{"formula": "alpha-quartz SiO2", "sg": "P3221", "case": "Hf on Si's site next to a vacancy of O, net spin 0 μB at charge 0 and 1 μB at charge -1", "xc": "DD-r²SCAN", "remark": "the same atoms are lower as another defect", "transition level above valence band (0/-1) [eV]": 8.79, "transition level below conduction band (0/-1) [eV]": 1.79}
{"formula": "SiHMe3 adsorbed on Si0.5Ge0.5(100)-(2×1), with one Cl on each dimer atom", "case": "undissociated, 0.82 molecules/nm²", "xc": "ωB97M-V//r²SCAN+rVV10", "remark": "not checked against measurements; one random arrangement of the alloy", "adsorption energy (negative if bound) [eV]": -0.30}
{"formula": "D022-Ga₃Ti", "xc": "TASK", "remark": "not checked against measurements", "product ρλ of resistivity and mean free path (constant mean free path, along a) [×10⁻¹⁶ Ω m²]": 14.0, "product ρλ of resistivity and mean free path (constant mean free path, along c) [×10⁻¹⁶ Ω m²]": 14.9, "product ρλ of resistivity and mean free path (constant mean free path, averaged over directions) [×10⁻¹⁶ Ω m²]": 14.3}
{"formula": "the gas-phase ion-pair formation e⁻ + ZnEt2(py) → ZnEt(py)⁺ + C2H5⁻ + e⁻", "case": "py: pyridine", "xc": "r²SCAN-D4//ωB97X-D3(BJ)", "remark": "not checked against measurements", "thermochemical threshold energy at 0 K [eV]": 7.65}